Compound & Functional & Remark & Result \\
\hline
Fm-3m LaSe(100) on I41/amd Sn(100) & r²SCAN+rVV10 & - & work of separation 1.59 J/m²; shortest distance across 3.32 Å; contact potential -1.77 eV \\
magnesium stannide (111)/molybdenum diselenide (0001) interface & r²SCAN+rVV10 & - & work of separation 0.419 J/m²; shortest distance across 2.79 Å; interface dipole -0.719 eV \\
R-3m SnSb2Te4(0001) on Fm-3m CaF2(110), fit 3 & r²SCAN+rVV10 & - & work of separation 0.264 J/m²; shortest distance across 3.29 Å; interface dipole 0.108 eV \\
V3Ge(111)/neodymium oxide (0001) interface & r²SCAN+rVV10 & this method failed a lab check: work of separation & work of separation 2.83 J/m² \\
monoclinic hafnium oxide (11-1)/gadolinium tantalate (11-1) interface & r²SCAN+rVV10 & - & work of separation 2.40 J/m²; shortest distance across 1.90 Å; interface dipole 0.278 eV \\
OsAl2(001)/Hg3S2Cl2(100) interface & r²SCAN+rVV10 & - & work of separation 2.15 J/m²; shortest distance across 2.23 Å; interface dipole -1.47 eV \\
4H SiC(0001)B on P63/mmc MoTe2(0001), fit 2 & r²SCAN+rVV10 & - & work of separation 0.698 J/m²; shortest distance across 2.65 Å; interface dipole 0.622 eV \\
RuGa2(010)/dicalcium germanide (100) interface & r²SCAN+rVV10 & - & work of separation 1.99 J/m²; shortest distance across 2.61 Å; interface dipole 2.89 eV \\